Relaxed structures from a DFT study of the reaction TiCl4 → TiCl3* + Cl* (dissociative adsorption) on bare Re(0001)

They can include metastable forms and reference structures, such as a clean host or a free molecule. Learned potentials proposed many of the starting structures, and made any amorphous part.

A slab (Cl4Re64Ti), relaxed in r2SCAN+rVV10 with the first 32 atoms held:
69
Lattice="11.006 0 0 -5.503 9.5315 0 0 0 27.5" pbc="T T F"
Re 0 1.589 6
Re 2.752 1.589 6
Re 5.503 1.589 6
Re 8.255 1.589 6
Re -1.376 3.971 6
Re 1.376 3.971 6
Re 4.127 3.971 6
Re 6.879 3.971 6
Re -2.752 6.354 6
Re 0 6.354 6
Re 2.752 6.354 6
Re 5.503 6.354 6
Re -4.127 8.737 6
Re -1.376 8.737 6
Re 1.376 8.737 6
Re 4.127 8.737 6
Re 1.376 0.794 8.226
Re 4.127 0.794 8.226
Re 6.879 0.794 8.226
Re 9.63 0.794 8.226
Re 0 3.177 8.226
Re 2.752 3.177 8.226
Re 5.503 3.177 8.226
Re 8.255 3.177 8.226
Re -1.376 5.56 8.226
Re 1.376 5.56 8.226
Re 4.127 5.56 8.226
Re 6.879 5.56 8.226
Re -2.752 7.943 8.226
Re 0 7.943 8.226
Re 2.752 7.943 8.226
Re 5.503 7.943 8.226
Re 0.005 1.578 10.525
Re 2.744 1.584 10.54
Re 5.504 1.612 10.532
Re 8.259 1.586 10.513
Re -1.38 3.97 10.506
Re 1.372 3.971 10.504
Re 4.149 3.961 10.53
Re 6.874 3.969 10.535
Re -2.755 6.351 10.506
Re 0.003 6.356 10.526
Re 2.75 6.355 10.522
Re 5.503 6.36 10.513
Re -4.134 8.746 10.526
Re -1.378 8.736 10.504
Re 1.376 8.736 10.521
Re 4.124 8.736 10.525
Re 4.174 0.753 12.64
Re 6.912 0.792 12.579
Re 9.629 0.791 12.603
Re -0.019 3.177 12.568
Re 2.739 3.238 12.636
Re 8.26 3.181 12.597
Re -1.39 5.552 12.61
Re 1.37 5.567 12.608
Re 4.142 5.591 12.579
Re 6.885 5.564 12.597
Re -2.761 7.928 12.569
Re 0.003 7.932 12.604
Re 2.755 7.945 12.606
Re 5.499 7.944 12.603
Re 1.365 0.789 12.707
Re 5.522 3.189 12.717
Ti 3.512 2.035 14.761
Cl 2.277 4.156 14.963
Cl -0.775 9.448 14.975
Cl 1.495 0.874 15.255
Cl 5.521 3.2 15.261

A slab (Cl4Re64Ti), relaxed in r2SCAN+rVV10 with the first 32 atoms held:
69
Lattice="11.006 0 0 -5.503 9.5315 0 0 0 27.5" pbc="T T F"
Re 0 1.589 6
Re 2.752 1.589 6
Re 5.503 1.589 6
Re 8.255 1.589 6
Re -1.376 3.971 6
Re 1.376 3.971 6
Re 4.127 3.971 6
Re 6.879 3.971 6
Re -2.752 6.354 6
Re 0 6.354 6
Re 2.752 6.354 6
Re 5.503 6.354 6
Re -4.127 8.737 6
Re -1.376 8.737 6
Re 1.376 8.737 6
Re 4.127 8.737 6
Re 1.376 0.794 8.226
Re 4.127 0.794 8.226
Re 6.879 0.794 8.226
Re 9.63 0.794 8.226
Re 0 3.177 8.226
Re 2.752 3.177 8.226
Re 5.503 3.177 8.226
Re 8.255 3.177 8.226
Re -1.376 5.56 8.226
Re 1.376 5.56 8.226
Re 4.127 5.56 8.226
Re 6.879 5.56 8.226
Re -2.752 7.943 8.226
Re 0 7.943 8.226
Re 2.752 7.943 8.226
Re 5.503 7.943 8.226
Re 0.004 1.587 10.525
Re 2.748 1.587 10.544
Re 5.512 1.613 10.521
Re 8.26 1.588 10.514
Re -1.38 3.97 10.514
Re 1.362 3.979 10.523
Re 4.153 3.967 10.521
Re 6.872 3.967 10.538
Re -2.755 6.352 10.514
Re 0 6.354 10.521
Re 2.755 6.355 10.514
Re 5.505 6.36 10.514
Re -4.126 8.741 10.526
Re -1.376 8.721 10.523
Re 1.378 8.74 10.514
Re 4.129 8.738 10.513
Re 4.157 0.775 12.618
Re 6.909 0.794 12.585
Re 9.626 0.793 12.596
Re -0.017 3.18 12.617
Re 2.75 3.213 12.618
Re 8.254 3.182 12.598
Re -1.4 5.546 12.601
Re 1.379 5.614 12.629
Re 4.143 5.586 12.585
Re 6.883 5.557 12.598
Re -2.758 7.927 12.618
Re 0.049 7.919 12.629
Re 2.76 7.948 12.595
Re 5.499 7.94 12.596
Re 1.351 0.78 12.677
Re 5.492 3.17 12.715
Cl 1.475 4.058 14.647
Cl -1.252 8.779 14.646
Ti 3.409 1.968 14.691
Cl 1.439 0.83 15.269
Cl 5.335 3.08 15.376

A slab (Cl4Re64Ti), relaxed in r2SCAN+rVV10 with the first 32 atoms held:
69
Lattice="11.006 0 0 -5.503 9.5315 0 0 0 27.5" pbc="T T F"
Re 0 1.589 6
Re 2.752 1.589 6
Re 5.503 1.589 6
Re 8.255 1.589 6
Re -1.376 3.971 6
Re 1.376 3.971 6
Re 4.127 3.971 6
Re 6.879 3.971 6
Re -2.752 6.354 6
Re 0 6.354 6
Re 2.752 6.354 6
Re 5.503 6.354 6
Re -4.127 8.737 6
Re -1.376 8.737 6
Re 1.376 8.737 6
Re 4.127 8.737 6
Re 1.376 0.794 8.226
Re 4.127 0.794 8.226
Re 6.879 0.794 8.226
Re 9.63 0.794 8.226
Re 0 3.177 8.226
Re 2.752 3.177 8.226
Re 5.503 3.177 8.226
Re 8.255 3.177 8.226
Re -1.376 5.56 8.226
Re 1.376 5.56 8.226
Re 4.127 5.56 8.226
Re 6.879 5.56 8.226
Re -2.752 7.943 8.226
Re 0 7.943 8.226
Re 2.752 7.943 8.226
Re 5.503 7.943 8.226
Re -0.009 1.614 10.52
Re 2.756 1.587 10.543
Re 5.5 1.587 10.526
Re 8.249 1.588 10.514
Re -1.369 3.967 10.538
Re 1.35 3.967 10.521
Re 4.142 3.98 10.522
Re 6.883 3.969 10.515
Re -2.748 6.352 10.515
Re -0.002 6.36 10.515
Re 2.749 6.355 10.515
Re 5.503 6.354 10.522
Re -4.127 8.721 10.521
Re -1.376 8.741 10.526
Re 1.374 8.738 10.513
Re 4.126 8.74 10.515
Re 1.346 0.775 12.617
Re 6.884 0.793 12.597
Re 9.601 0.795 12.585
Re 2.753 3.212 12.618
Re 5.519 3.18 12.616
Re 8.254 3.182 12.599
Re 6.902 5.547 12.601
Re -1.379 5.557 12.598
Re 1.361 5.586 12.584
Re 4.123 5.612 12.628
Re -2.747 7.928 12.615
Re 0.004 7.939 12.597
Re 2.744 7.947 12.596
Re 5.457 7.921 12.628
Re 4.154 0.779 12.676
Re 0.012 3.17 12.717
Ti 2.099 1.962 14.692
Cl 4.011 4.054 14.654
Cl -4.261 8.798 14.658
Cl 4.071 0.824 15.266
Cl 0.168 3.069 15.377

A slab (Cl4Re64Ti), relaxed in r2SCAN+rVV10 with the first 32 atoms held:
69
Lattice="11.006 0 0 -5.503 9.5315 0 0 0 27.5" pbc="T T F"
Re 0 1.589 6
Re 2.752 1.589 6
Re 5.503 1.589 6
Re 8.254 1.589 6
Re -1.376 3.971 6
Re 1.376 3.971 6
Re 4.127 3.971 6
Re 6.879 3.971 6
Re -2.752 6.354 6
Re 0 6.354 6
Re 2.752 6.354 6
Re 5.503 6.354 6
Re -4.127 8.737 6
Re -1.376 8.737 6
Re 1.376 8.737 6
Re 4.127 8.737 6
Re 1.376 0.794 8.226
Re 4.127 0.794 8.226
Re 6.879 0.794 8.226
Re 9.63 0.794 8.226
Re 0 3.177 8.226
Re 2.752 3.177 8.226
Re 5.503 3.177 8.226
Re 8.254 3.177 8.226
Re -1.376 5.56 8.226
Re 1.376 5.56 8.226
Re 4.127 5.56 8.226
Re 6.879 5.56 8.226
Re -2.752 7.943 8.226
Re 0 7.943 8.226
Re 2.752 7.943 8.226
Re 5.503 7.943 8.226
Re -0.003 1.592 10.504
Re 2.753 1.597 10.541
Re 5.502 1.592 10.503
Re 8.254 1.585 10.525
Re -1.376 3.974 10.506
Re 1.388 3.973 10.525
Re 4.116 3.973 10.527
Re 6.88 3.976 10.505
Re -2.752 6.36 10.534
Re 0.005 6.351 10.512
Re 2.751 6.357 10.526
Re 5.498 6.351 10.513
Re -4.107 8.723 10.529
Re -1.396 8.725 10.532
Re 1.377 8.738 10.52
Re 4.126 8.739 10.523
Re 1.318 0.775 12.632
Re 4.188 0.773 12.644
Re 6.893 0.798 12.599
Re 9.624 0.795 12.612
Re -0.009 3.195 12.568
Re 5.511 3.192 12.569
Re 8.255 3.194 12.611
Re -1.376 5.555 12.595
Re 1.377 5.563 12.604
Re 4.125 5.563 12.604
Re 6.877 5.552 12.598
Re 0.02 7.915 12.579
Re 2.751 7.939 12.605
Re 5.484 7.914 12.577
Re 2.75 3.19 12.707
Re -2.753 7.92 12.718
Ti 2.733 0.709 14.763
Cl 0.271 0.722 14.954
Cl 5.163 0.715 14.99
Cl 2.723 3.037 15.256
Cl -2.783 7.917 15.26

A slab (Cl4Re64Ti), relaxed in r2SCAN+rVV10 with the first 32 atoms held:
69
Lattice="11.006 0 0 -5.503 9.5315 0 0 0 27.5" pbc="T T F"
Re 0 1.589 6
Re 2.752 1.589 6
Re 5.503 1.589 6
Re 8.255 1.589 6
Re -1.376 3.971 6
Re 1.376 3.971 6
Re 4.127 3.971 6
Re 6.879 3.971 6
Re -2.752 6.354 6
Re 0 6.354 6
Re 2.752 6.354 6
Re 5.503 6.354 6
Re -4.127 8.737 6
Re -1.376 8.737 6
Re 1.376 8.737 6
Re 4.127 8.737 6
Re 1.376 0.794 8.226
Re 4.127 0.794 8.226
Re 6.879 0.794 8.226
Re 9.63 0.794 8.226
Re 0 3.177 8.226
Re 2.752 3.177 8.226
Re 5.503 3.177 8.226
Re 8.255 3.177 8.226
Re -1.376 5.56 8.226
Re 1.376 5.56 8.226
Re 4.127 5.56 8.226
Re 6.879 5.56 8.226
Re -2.752 7.943 8.226
Re 0 7.943 8.226
Re 2.752 7.943 8.226
Re 5.503 7.943 8.226
Re -0.009 1.582 10.534
Re 5.493 1.592 10.487
Re 8.275 1.59 10.524
Re -1.371 3.982 10.513
Re 1.373 3.964 10.508
Re 4.126 3.973 10.52
Re 6.885 3.972 10.519
Re -2.754 6.356 10.524
Re -0.011 6.358 10.516
Re 2.751 6.355 10.502
Re 5.507 6.351 10.515
Re -4.121 8.741 10.509
Re -1.364 8.731 10.534
Re 1.372 8.722 10.539
Re 4.127 8.761 10.522
Re 2.749 1.593 10.555
Re 1.357 0.777 12.627
Re 4.174 0.799 12.629
Re 6.849 0.83 12.596
Re -0.026 3.192 12.593
Re 5.525 3.196 12.595
Re 8.242 3.178 12.602
Re 1.364 5.541 12.558
Re 4.136 5.544 12.605
Re -1.375 5.558 12.604
Re 6.876 5.566 12.615
Re -2.746 7.925 12.6
Re 2.808 7.892 12.635
Re 5.542 7.949 12.564
Re 9.628 0.812 12.707
Re 2.737 3.221 12.655
Re -0.009 7.945 12.698
Cl 2.746 1.588 14.567
Ti 2.137 9.197 14.705
Cl 3.324 7.026 14.948
Cl 9.518 0.912 15.317
Cl 0.089 8.247 15.31

A slab (Cl4Re64Ti), relaxed in r2SCAN+rVV10 with the first 32 atoms held:
69
Lattice="11.006 0 0 -5.503 9.5315 0 0 0 27.5" pbc="T T F"
Re 0 1.589 6
Re 2.752 1.589 6
Re 5.503 1.589 6
Re 8.255 1.589 6
Re -1.376 3.971 6
Re 1.376 3.971 6
Re 4.127 3.971 6
Re 6.879 3.971 6
Re -2.752 6.354 6
Re 0 6.354 6
Re 2.752 6.354 6
Re 5.503 6.354 6
Re -4.127 8.737 6
Re -1.376 8.737 6
Re 1.376 8.737 6
Re 4.127 8.737 6
Re 1.376 0.794 8.226
Re 4.127 0.794 8.226
Re 6.879 0.794 8.226
Re 9.63 0.794 8.226
Re 0 3.177 8.226
Re 2.752 3.177 8.226
Re 5.503 3.177 8.226
Re 8.255 3.177 8.226
Re -1.376 5.56 8.226
Re 1.376 5.56 8.226
Re 4.127 5.56 8.226
Re 6.879 5.56 8.226
Re -2.752 7.943 8.226
Re 0 7.943 8.226
Re 2.752 7.943 8.226
Re 5.503 7.943 8.226
Re 0.002 1.59 10.515
Re 5.505 1.577 10.509
Re 8.252 1.586 10.511
Re -1.379 3.973 10.507
Re 1.375 3.969 10.515
Re 4.125 3.971 10.511
Re 6.877 3.974 10.523
Re -2.755 6.354 10.523
Re 0.001 6.358 10.511
Re 2.748 6.363 10.514
Re 5.506 6.352 10.514
Re -4.128 8.739 10.511
Re -1.365 8.741 10.509
Re 4.118 8.735 10.514
Re 2.742 1.594 10.555
Re 1.379 8.735 10.585
Re 4.135 0.79 12.577
Re 9.643 0.8 12.559
Re -0.018 3.188 12.602
Re 5.507 3.204 12.581
Re 8.269 3.19 12.59
Re -1.379 5.541 12.59
Re 1.377 5.546 12.559
Re 4.134 5.534 12.577
Re 6.866 5.567 12.617
Re -2.773 7.926 12.581
Re 5.529 7.95 12.576
Re 1.339 0.777 12.66
Re 6.87 0.865 12.705
Re 2.748 3.218 12.661
Re -0.065 7.915 12.705
Re 2.816 7.905 12.718
Cl 2.756 1.586 14.578
Ti 1.341 8.76 14.799
Cl 6.89 1.475 15.262
Cl -0.582 7.596 15.262
Cl 3.286 7.639 15.268

A slab (Cl4Re64Ti), relaxed in r2SCAN+rVV10 with the first 32 atoms held:
69
Lattice="11.006 0 0 -5.503 9.5315 0 0 0 27.5" pbc="T T F"
Re 0 1.589 6
Re 2.752 1.589 6
Re 5.503 1.589 6
Re 8.255 1.589 6
Re -1.376 3.971 6
Re 1.376 3.971 6
Re 4.127 3.971 6
Re 6.879 3.971 6
Re -2.752 6.354 6
Re 0 6.354 6
Re 2.752 6.354 6
Re 5.503 6.354 6
Re -4.127 8.737 6
Re -1.376 8.737 6
Re 1.376 8.737 6
Re 4.127 8.737 6
Re 1.376 0.794 8.226
Re 4.127 0.794 8.226
Re 6.879 0.794 8.226
Re 9.63 0.794 8.226
Re 0 3.177 8.226
Re 2.752 3.177 8.226
Re 5.503 3.177 8.226
Re 8.255 3.177 8.226
Re -1.376 5.56 8.226
Re 1.376 5.56 8.226
Re 4.127 5.56 8.226
Re 6.879 5.56 8.226
Re -2.752 7.943 8.226
Re 0 7.943 8.226
Re 2.752 7.943 8.226
Re 5.503 7.943 8.226
Re 0.001 1.589 10.517
Re 5.491 1.59 10.502
Re 8.265 1.595 10.506
Re -1.375 3.975 10.511
Re 1.376 3.966 10.514
Re 4.123 3.972 10.514
Re 6.878 3.972 10.523
Re -2.754 6.352 10.521
Re -0.003 6.359 10.518
Re 2.752 6.36 10.518
Re 5.506 6.35 10.513
Re -4.126 8.737 10.512
Re -1.365 8.735 10.522
Re 4.115 8.729 10.519
Re 2.743 1.593 10.562
Re 1.378 8.729 10.574
Re 4.168 0.796 12.612
Re 6.866 0.823 12.647
Re 9.622 0.809 12.58
Re -0.024 3.187 12.605
Re 5.53 3.185 12.604
Re 8.249 3.162 12.614
Re -1.381 5.539 12.595
Re 1.377 5.547 12.57
Re 4.136 5.531 12.582
Re 6.868 5.565 12.611
Re -2.765 7.926 12.587
Re 5.52 7.95 12.578
Re 1.333 0.771 12.651
Re 2.75 3.224 12.661
Re -0.044 7.915 12.676
Re 2.799 7.913 12.683
Cl 2.742 1.577 14.556
Ti 1.359 9.326 14.937
Cl -0.392 7.867 15.216
Cl 3.168 7.946 15.218
Cl 6.783 1.45 16.401

A slab (Cl4Re64Ti), relaxed in r2SCAN+rVV10 with the first 32 atoms held:
69
Lattice="11.006 0 0 -5.503 9.5315 0 0 0 27.5" pbc="T T F"
Re 0 1.589 6
Re 2.752 1.589 6
Re 5.503 1.589 6
Re 8.254 1.589 6
Re -1.376 3.971 6
Re 1.376 3.971 6
Re 4.127 3.971 6
Re 6.879 3.971 6
Re -2.752 6.354 6
Re 0 6.354 6
Re 2.752 6.354 6
Re 5.503 6.354 6
Re -4.127 8.737 6
Re -1.376 8.737 6
Re 1.376 8.737 6
Re 4.127 8.737 6
Re 1.376 0.794 8.226
Re 4.127 0.794 8.226
Re 6.879 0.794 8.226
Re 9.63 0.794 8.226
Re 0 3.177 8.226
Re 2.752 3.177 8.226
Re 5.503 3.177 8.226
Re 8.254 3.177 8.226
Re -1.376 5.56 8.226
Re 1.376 5.56 8.226
Re 4.127 5.56 8.226
Re 6.879 5.56 8.226
Re -2.752 7.943 8.226
Re 0 7.943 8.226
Re 2.752 7.943 8.226
Re 5.503 7.943 8.226
Re 0.006 1.596 10.54
Re 5.499 1.586 10.513
Re 8.248 1.583 10.505
Re -1.363 3.947 10.522
Re 1.367 3.956 10.527
Re 4.127 3.968 10.511
Re 6.883 3.966 10.52
Re -2.76 6.364 10.483
Re 0.003 6.357 10.544
Re 2.763 6.364 10.538
Re 5.499 6.355 10.508
Re -4.131 8.745 10.514
Re -1.365 8.736 10.52
Re 1.371 8.732 10.524
Re 4.123 8.741 10.511
Re 2.753 1.579 10.558
Re 4.17 0.777 12.632
Re 6.88 0.795 12.579
Re 9.633 0.786 12.581
Re 2.757 3.192 12.614
Re 5.52 3.185 12.596
Re 8.239 3.162 12.608
Re 1.394 5.545 12.638
Re 4.176 5.532 12.625
Re -1.457 5.557 12.596
Re 6.857 5.563 12.601
Re -2.76 7.903 12.586
Re 2.758 7.982 12.637
Re 5.523 7.963 12.59
Re 1.34 0.768 12.658
Re -0.026 3.196 12.704
Re -0.025 7.946 12.675
Cl 2.789 1.576 14.56
Cl 2.836 6.341 14.58
Ti -0.179 5.5 14.664
Cl -0.129 3.287 15.344
Cl -0.189 7.732 15.315
